Crystal; Symmetry; Theory; Remark; Result
Ag4NiAu; P4/mmm; r²SCAN+rVV10; -; N(E) within ~0.2 eV of EF 0.419 states/eV per atom
ordered Hg0.5Zn0.5SnS2; C2/m; SOGGA; doubtful: the gap is so narrow that the bands may be crossed or inverted; theoretical smallest direct gap 0.713 eV